Simulation summary

According to r2SCAN, cubic GaZnMn$_6$N$_2$ (space group No. 225) has a density of 6.73 g/cm³, an energy above competing phases of 1 meV/atom, a cohesive energy of 3.71 eV/atom and a states at Fermi level of 0.38 per eV per atom. According to r2SCAN, trigonal Sn$_2$Ba (space group No. 164) has a density of 5.74 g/cm³, an energy above competing phases of -50 meV/atom and a states at Fermi level of 0.04 per eV per atom. At the r2SCAN level, A15 V$_3$Ge shows a density of 7.05 g/cm³, an energy above competing phases of -71 meV/atom, a cohesive energy of 4.86 eV/atom and a states at Fermi level of 1.31 per eV per atom. At the r²SCAN+U level, monoclinic Fe$_7$Li$_5$O$_{12}$ (space group No. 10) shows a density of 4.58 g/cm³ and an energy above competing phases of 24 meV/atom. According to r2SCAN, orthorhombic CdHg$_2$Te$_2$Se (space group No. 44) has a density of 7.06 g/cm³, an energy above competing phases of 35 meV/atom and a cohesive energy of 1.86 eV/atom. At the r2SCAN level, LaScGe (space group I4/mmm) (no spin) shows a density of 5.48 g/cm³, a cohesive energy of 4.75 eV/atom and a states at Fermi level of 1.23 per eV per atom. At the r²SCAN+rVV10 level, rock-salt calcium telluride (space group No. 225) shows a density of 4.36 g/cm³, an energy above competing phases of -998 meV/atom and a cohesive energy of 4.29 eV/atom. Experiment gives it a density of 4.33 g/cm³ (B1) and a cohesive energy of 662 kJ/mol (heats of formation). At the r2SCAN level, KLiF2 (space group P4/nmm) shows a density of 2.66 g/cm³, an energy above competing phases of 7 meV/atom and a cohesive energy of 4.09 eV/atom. At the r2SCAN level, MgNi2O3 (space group I4/mmm) shows a density of 5.76 g/cm³ and an energy above competing phases of 20 meV/atom. According to r2SCAN, tetragonal Al$_2$NiMn (space group No. 123) has a density of 5.48 g/cm³, an energy above competing phases of 9 meV/atom, a cohesive energy of 4.26 eV/atom and a states at Fermi level of 0.46 per eV per atom. At the r2SCAN level, tetragonal La$_2$SiO$_2$ (space group No. 139) shows a density of 5.01 g/cm³, an energy above competing phases of 225 meV/atom and a cohesive energy of 6.13 eV/atom. According to r2SCAN, beta-mercury sulfide has a density of 7.42 g/cm³, a cohesive energy of 1.92 eV/atom and a states at Fermi level of 0.004 per eV per atom. When it is measured, the density is 7.7 g/cm³ (metacinnabar (α', cubic)) and the cohesive energy is 95 kcal/mol, or 2.06 eV per atom (four-coordinate structure). According to r2SCAN, monoclinic In$_3$YN$_4$ (space group No. 8) has a density of 6.26 g/cm³, an energy above competing phases of 80 meV/atom and a cohesive energy of 4.29 eV/atom. At the r2SCAN level, Nb3B2 (space group P4/mbm) shows a density of 7.86 g/cm³, an energy above competing phases of -33 meV/atom, a cohesive energy of 7.03 eV/atom and a states at Fermi level of 0.27 per eV per atom. Experimentally, Nb3B2 (P4/mbm) has a density of 8 g/cm³ (X-ray). According to r2SCAN, orthorhombic Ga$_3$Fe$_{13}$ (space group No. 38) has a density of 8.02 g/cm³, an energy above competing phases of 15 meV/atom, a cohesive energy of 4.41 eV/atom and a states at Fermi level of 0.57 per eV per atom. At the r2SCAN level, Fe2TiGa (space group Fm-3m) shows a density of 7.19 g/cm³, an energy above competing phases of 103 meV/atom, a cohesive energy of 4.40 eV/atom and a states at Fermi level of 1.41 per eV per atom.